Simulation summary

## one Br atom on free-standing monolayer 1H-WSe₂ with a double Se vacancy spanning both faces at minimum separation, in the landing configuration
rev-vdW-DF2 on r2SCAN+rVV10 geometries results
net magnetic moment: 1 μ_B

## N_O defect near the interface between amorphous SiO₂ and the amorphous InGaZnO₄ beneath it, site with 1 Ga, 1 In and 1 Zn neighbors in amorphous InGaZnO₄, 6.5 Å away from interface 1
hybrid DFT (HSE06) results
remark: one site in one model
net spin magnetic moment in charge state +3: 0.00 μ_B
distance from the N atom to its nearest bonded neighbor, O, in the +3 charge state: 1.399 Å
IAO partial charge on N (charge state +3): -0.23 e

## O vacancy with added 2 H near the interface of SiO2 on Si(001) (model 2), z = 0.8 Å into Si, with z = 0 at interface 1
hybrid DFT (HSE06) results
remark: one site in one model
net spin magnetic moment in charge state 0: 0.00 μ_B

## interstitial H near the interface of amorphous Al2O3 on amorphous SiO2, 1.5 Å into the amorphous Al2O3 from interface 1, bonded to 1 O at charge +1, bonded to 2 Al at charge -1
hybrid DFT (HSE06) results
remark: one site in one model; the H stays a proton, with its electrons on the stack's own atoms
net spin magnetic moment in charge state 0: 1 μ_B
distance from the H atom to its nearest bonded neighbor, O, in the 0 charge state: 0.965 Å
IAO partial charge on H (charge state 0): 0.36 e
largest Hirshfeld-projected spin on any one atom, an Al atom, charge state 0: 0.45 μ_B

## (V_As + O) near the interface of cation-terminated In₀.₅Ga₀.₅As(001) with overlying Al₂O₃, 2.0 Å into the In₀.₅Ga₀.₅As from interface 1, its upper cation-terminated (001) face against Al₂O₃
hybrid DFT (HSE06) results
remark: one site in one model
net spin magnetic moment in charge state +1: 0.00 μ_B
distance from the O atom to its nearest bonded neighbor, Ga, in the +1 charge state: 1.955 Å
IAO partial charge on O (charge state +1): -0.77 e

## carbon on the oxygen site with added hydrogen near the interface of a-Al₂O₃ on a-InGaZn₄O₇, 6.6 Å into the a-InGaZn₄O₇ from interface 1
hybrid DFT (HSE06) results
remark: one site in one model; the passivant doesn't stay bonded at the defect
net spin magnetic moment in charge state -1: 0.00 μ_B

## one C atom on free-standing graphene with a divacancy rebuilt as three pentagons and three heptagons, at the transition state for passing through
RPBE-D3(0) on r2SCAN+rVV10 geometries results
remark: bonds of the sheet break open; changing places with one of the sheet's atoms may be far easier
net magnetic moment: 1 μ_B

## interstitial O near the interface of orthorhombic HfO2(100) on amorphous SiO2, 0.1 Å into the orthorhombic HfO2 from interface 1, bonded to 1 Hf + 1 O at charge +1, bonded to 1 Hf + 1 Si at charge -2
hybrid DFT (HSE06) results
remark: one site in one model
net spin magnetic moment in charge state -2: 0.00 μ_B
distance from the O atom to its nearest bonded neighbor, Si, in the -2 charge state: 1.592 Å
IAO partial charge on O (charge state -2): -0.89 e